harmonic transition-state theory on RPBE//rev-vdW-DF2 predicts that the reaction Ru(hfac)2(CO)2* → Ru(hfac)(CO)2* + hfac* on Ru(0001) precovered with 15.7 Zn per nm² (1.59 nm² cell, hfac: hexafluoroacetylacetonate) (remark: DFT didn't follow the whole path; may be too fast, as any rise to the separated fragments isn't counted; the reactant is unbound in this method, so this means little) has a log10 of the forward rate constant in s⁻¹ at 200 °C of -7.2, a log10 of the forward rate constant in s⁻¹ at 300 °C of -3.6 and a log10 of the forward rate constant in s⁻¹ at 400 °C of -1.0.
harmonic transition-state theory on RPBE//rev-vdW-DF2 predicts that OCHCC(O)O* → CC(O)O* + HCO* on Ir(100) has a log10 of the forward rate constant in s⁻¹ at 200 °C of 3.1, a log10 of the forward rate constant in s⁻¹ at 300 °C of 4.9, a log10 of the forward rate constant in s⁻¹ at 400 °C of 6.1 and a base-10 logarithm of the per-site reverse rate constant in s⁻¹ at 300 °C and unit coverages of 3.5.
harmonic transition-state theory on optB88-vdW//rev-vdW-DF2 predicts that the elementary step SiCl₂SiCl₃* → SiCl₃* + SiCl₂* over (Ni,Si)-terminated NiSi(010) indexed with b < a < c (remark: the same calculation in rev-vdW-DF2 missed its lab check on barriers; the saddle has no imaginary mode on a rigid slab) has a log10 of the forward rate constant in s⁻¹ at 200 °C of 8.4, a log10 of the forward rate constant in s⁻¹ at 300 °C of 9.1, a log10 of the forward rate constant in s⁻¹ at 400 °C of 9.6 and a base-10 logarithm of the per-site reverse rate constant in s⁻¹ at 300 °C and unit coverages of 1.3.
harmonic transition-state theory on rev-vdW-DF2 predicts that the dissociation of adsorbed AlH(CH₃)₂ into adsorbed AlH(CH₃) and CH₃ on the Al/Co-terminated CoAl(110) surface bearing 6.6 Cl atoms per nm² (0.91 nm² cell) (remark: this method missed its lab check on clean surfaces' barriers; the barrier may be too high, as the path starts above the reactants' lowest state; further bonds break past the saddle) has a log10 of the forward rate constant in s⁻¹ at 200 °C of 7.7, a log10 of the forward rate constant in s⁻¹ at 300 °C of 8.4, a log10 of the forward rate constant in s⁻¹ at 400 °C of 8.9 and a log10 of the reactive sticking coefficient at 300 °C, neglecting site blocking by the layer of 0.0.
harmonic transition-state theory on r2SCAN+rVV10//rev-vdW-DF2 gives bond scission in CH₃C(CH₂)N* to give CH₃CN* and CH₂* on Si-terminated CoSi₂(111) with a pre-existing Co adlayer of 2.7 atoms per nm² (1.12 nm² cell) (remark: the same calculation in rev-vdW-DF2 missed its lab check on clean surfaces' barriers; may include the slab's own magnetism) a log10 of the forward rate constant in s⁻¹ at 200 °C of -3.1, a log10 of the forward rate constant in s⁻¹ at 300 °C of -0.1, a log10 of the forward rate constant in s⁻¹ at 400 °C of 1.9 and a base-10 logarithm of the per-site reverse rate constant in s⁻¹ at 300 °C and unit coverages of 4.3.
harmonic transition-state theory on optB88-vdW//rev-vdW-DF2 gives the reaction CH3CH* → CH2CH* + H* on Al-terminated D023-ZrAl3(110) (remark: the same calculation in rev-vdW-DF2 missed its lab check on barriers) a log10 of the forward rate constant in s⁻¹ at 200 °C of 0.1, a log10 of the forward rate constant in s⁻¹ at 300 °C of 2.3, a log10 of the forward rate constant in s⁻¹ at 400 °C of 3.8 and a base-10 logarithm of the per-site reverse rate constant in s⁻¹ at 300 °C and unit coverages of 5.8.
harmonic transition-state theory on RPBE//rev-vdW-DF2 predicts that SiH₂Cl₂* dissociating to SiHCl₂* + H* on Co/Si-terminated CoSi(100) at 2.6 acac/nm² (1.56 nm² cell, acac: acetylacetonate) (remark: it may split as it lands; the reactant is unbound in this method, so this means little) has a log10 of the forward rate constant in s⁻¹ at 200 °C of 0.5, a log10 of the forward rate constant in s⁻¹ at 300 °C of 2.4 and a log10 of the forward rate constant in s⁻¹ at 400 °C of 3.8.
harmonic transition-state theory on optB88-vdW//rev-vdW-DF2 gives the reaction H2O* + O* → 2 OH* on Si-terminated HfSi(210) (axes b < c < a) (remark: the same calculation in rev-vdW-DF2 missed its lab check on barriers) a log10(kf/s⁻¹) at 200 °C, per site at unit coverages of 8.3, a log10(kf/s⁻¹) at 300 °C, per site at unit coverages of 8.9, a log10(kf/s⁻¹) at 400 °C, per site at unit coverages of 9.4 and a base-10 logarithm of the per-site reverse rate constant in s⁻¹ at 300 °C and unit coverages of 8.2.
harmonic transition-state theory on r2SCAN+rVV10//rev-vdW-DF2 predicts that the reaction CH3CH(CH3)OH* → CH3C(CH3)OH* + H* on Rh(111) precovered with 1.3 hfac per nm² (1.57 nm² cell, hfac: hexafluoroacetylacetonate) (remark: the same calculation in rev-vdW-DF2 missed its lab check on clean surfaces' barriers; the slab's lower magnetic state isn't used; may be too fast, as any rise to the separated fragments isn't counted) has a log10 of the forward rate constant in s⁻¹ at 200 °C of 4.0, a log10 of the forward rate constant in s⁻¹ at 300 °C of 5.6 and a log10 of the forward rate constant in s⁻¹ at 400 °C of 6.8.
harmonic transition-state theory on rev-vdW-DF2 gives SiH₃Cl* → SiH₂Cl* + H* on Si-terminated C54-TiSi₂(111) with preadsorbed C₆H₆ at 1.7 nm⁻² (1.82 nm² cell) (remark: this method missed its lab check on clean surfaces' barriers; a pose with a barely broken bond is lower; an adsorbed state may be short-lived) a log10 of the forward rate constant in s⁻¹ at 200 °C of 12.7, a log10 of the forward rate constant in s⁻¹ at 300 °C of 12.7 and a log10 of the forward rate constant in s⁻¹ at 400 °C of 12.8.
harmonic transition-state theory on r2SCAN+rVV10//rev-vdW-DF2 predicts that the reaction CH3CH2OH* + I* → CH3CH2O* + HI* on Mo(110) precovered with 5.3 I per nm² (1.12 nm² cell) (remark: the same calculation in rev-vdW-DF2 missed its lab check on clean surfaces' barriers; the layer rearranges into a higher form than its reference, and a lower one may exist) has a log10(kf/s⁻¹) at 200 °C, per site at unit coverages of -4.3, a log10(kf/s⁻¹) at 300 °C, per site at unit coverages of -1.4, a log10(kf/s⁻¹) at 400 °C, per site at unit coverages of 0.7 and a base-10 logarithm of the per-site reverse rate constant in s⁻¹ at 300 °C and unit coverages of 6.0.
harmonic transition-state theory on optB88-vdW//rev-vdW-DF2 predicts that bond scission in AlH(CH₃)₂* to give AlH(CH₃)* and CH₃* on Al-terminated RuAl(100) with a pre-existing Cl adlayer of 5.6 atoms per nm² (1.07 nm² cell) (remark: the same calculation in rev-vdW-DF2 missed its lab check on clean surfaces' barriers; the barrier may be too high, as the path starts above the reactants' lowest state; the search may have missed a lower arrangement of the layer; no saddle was found on the path) has a log10 of the forward rate constant in s⁻¹ at 200 °C of 6.0, a log10 of the forward rate constant in s⁻¹ at 300 °C of 7.5, a log10 of the forward rate constant in s⁻¹ at 400 °C of 8.5, a base-10 logarithm of the per-site reverse rate constant in s⁻¹ at 300 °C and unit coverages of 6.4 and a log10 of the reactive sticking coefficient at 300 °C, neglecting site blocking by the layer of 0.0.
harmonic transition-state theory on rev-vdW-DF2 predicts that AlHF(a) → AlF(a) + H(a) on the Al-terminated (100) face of NiAl (remark: this method missed its lab check on barriers) has a log10 of the forward rate constant in s⁻¹ at 200 °C of 9.5, a log10 of the forward rate constant in s⁻¹ at 300 °C of 10.2, a log10 of the forward rate constant in s⁻¹ at 400 °C of 10.6 and a base-10 logarithm of the per-site reverse rate constant in s⁻¹ at 300 °C and unit coverages of 7.6.
harmonic transition-state theory on optB88-vdW//rev-vdW-DF2 predicts that the reaction AlHCl* → AlCl* + H* on Al-terminated Ni2Al3(10-11) (remark: the same calculation in rev-vdW-DF2 missed its lab check on barriers) has a log10 of the forward rate constant in s⁻¹ at 200 °C of 9.7, a log10 of the forward rate constant in s⁻¹ at 300 °C of 10.3, a log10 of the forward rate constant in s⁻¹ at 400 °C of 10.7 and a base-10 logarithm of the per-site reverse rate constant in s⁻¹ at 300 °C and unit coverages of 8.1.
harmonic transition-state theory on rev-vdW-DF2 predicts that AlI₂* → AlI* + I* on θ-CuAl₂(101) (Al/Cu-terminated) (remark: this method missed its lab check on barriers) has a log10 of the forward rate constant in s⁻¹ at 200 °C of 9.9, a log10 of the forward rate constant in s⁻¹ at 300 °C of 10.4, a log10 of the forward rate constant in s⁻¹ at 400 °C of 10.7 and a base-10 logarithm of the per-site reverse rate constant in s⁻¹ at 300 °C and unit coverages of 8.3.
harmonic transition-state theory on RPBE//rev-vdW-DF2 predicts that cyclo[C(CH₃)(O)CHCHCHCH]* → (MeCp)* + O* on the Pt(111) surface has a log10 of the forward rate constant in s⁻¹ at 200 °C of 1.4, a log10 of the forward rate constant in s⁻¹ at 300 °C of 3.5, a log10 of the forward rate constant in s⁻¹ at 400 °C of 5.0 and a base-10 logarithm of the per-site reverse rate constant in s⁻¹ at 300 °C and unit coverages of 3.2.
harmonic transition-state theory on r2SCAN+rVV10//rev-vdW-DF2 gives Si₂H₆* → SiH₃SiH₂* + H* on tetragonal WSi₂(112), Si-terminated, 9.6 CO nm⁻² precoverage (1.24 nm² cell) (remark: the same calculation in rev-vdW-DF2 missed its lab check on clean surfaces' barriers; the surface itself rearranges; the layer rearranges into a lower form than its reference; an adsorbed state may be short-lived; the layer has a lower arrangement that the search missed; counts from the reactant's rearranged layer; the search may have missed a lower arrangement of the layer; may include a further rebuilding of the surface; the layer is metastable) a log10 of the forward rate constant in s⁻¹ at 200 °C of -9.7, a log10 of the forward rate constant in s⁻¹ at 300 °C of -5.9 and a log10 of the forward rate constant in s⁻¹ at 400 °C of -3.2.
harmonic transition-state theory on rev-vdW-DF2 predicts that the reaction cyclo[CCH2CHCHCH]* → cyclo[CCHCHCHCH]* + H* on Hf/N-terminated HfN(100) (remark: this method missed its lab check on barriers) has a log10 of the forward rate constant in s⁻¹ at 200 °C of 6.2, a log10 of the forward rate constant in s⁻¹ at 300 °C of 7.4, a log10 of the forward rate constant in s⁻¹ at 400 °C of 8.3 and a base-10 logarithm of the per-site reverse rate constant in s⁻¹ at 300 °C and unit coverages of -2.7.
harmonic transition-state theory on rev-vdW-DF2 predicts that the reaction of adsorbed Ta(CH₃O)₂(NH₂) with adsorbed H to form adsorbed Ta(CH₃O)(NH₂) and CH₃OH on the N-terminated (101̄1) surface of ε-TaN (remark: this method missed its lab check on barriers; probably too high; only an estimate, as no saddle converged) has a log10(kf/s⁻¹) at 200 °C, per site at unit coverages of -1.7, a log10(kf/s⁻¹) at 300 °C, per site at unit coverages of 1.3, a log10(kf/s⁻¹) at 400 °C, per site at unit coverages of 3.4 and a base-10 logarithm of the per-site reverse rate constant in s⁻¹ at 300 °C and unit coverages of 13.1.
harmonic transition-state theory on r2SCAN+rVV10//rev-vdW-DF2 gives the reaction Cu(Me-amd)* + H* → Cu* + HMe-amd* on Al/Cu-terminated η2-CuAl(001) (axes b < c < a) (HMe-amd: N,N'-dimethylacetamidine, Me-amd: N,N'-dimethylacetamidinate) (remark: the same calculation in rev-vdW-DF2 missed its lab check on barriers; the saddle is only one stage's, and another may be higher; DFT didn't follow the whole path) a log10(kf/s⁻¹) at 200 °C, per site at unit coverages of -5.3, a log10(kf/s⁻¹) at 300 °C, per site at unit coverages of -2.3, a log10(kf/s⁻¹) at 400 °C, per site at unit coverages of -0.1 and a base-10 logarithm of the per-site reverse rate constant in s⁻¹ at 300 °C and unit coverages of 2.9.
harmonic transition-state theory on r2SCAN+rVV10//rev-vdW-DF2 gives the surface reaction SiH₃CH₃_ad → SiH₂CH₃_ad + H_ad on Si-terminated TaSi₂(101̄2) in the presence of 9.2 coadsorbed Cl per nm² (1.53 nm² cell) (remark: the same calculation in rev-vdW-DF2 missed its lab check on clean surfaces' barriers; the surface itself rearranges; the layer has a lower arrangement that the search missed; the layer rearranges into a higher form than its reference, and a lower one may exist; may include a further rebuilding of the surface; the layer is metastable) a log10 of the forward rate constant in s⁻¹ at 200 °C of -0.4, a log10 of the forward rate constant in s⁻¹ at 300 °C of 1.4 and a log10 of the forward rate constant in s⁻¹ at 400 °C of 2.7.
harmonic transition-state theory on rev-vdW-DF2 gives the reaction acac* → CH3C(CH)O* + CH3CO* on Cu(111) (acac: acetylacetonate) (remark: this method missed its lab check on barriers) a log10 of the forward rate constant in s⁻¹ at 200 °C of -0.8.
harmonic transition-state theory on RPBE//rev-vdW-DF2 gives the reaction Rh(C₂H₄)₂* → Rh(C₂H₄)* + C₂H₄* on the Al/Rh termination of RhAl(110) precovered by AlCl at 5.9 per nm² (1.01 nm² cell) (remark: the barrier may be too high, as the path starts above the reactants' lowest state; the layer rearranges into a higher form than its reference, and a lower one may exist; the barrier may be too low, as DFT didn't follow the whole path) a log10 of the forward rate constant in s⁻¹ at 200 °C of -11.6, a log10 of the forward rate constant in s⁻¹ at 300 °C of -7.2 and a log10 of the forward rate constant in s⁻¹ at 400 °C of -4.2.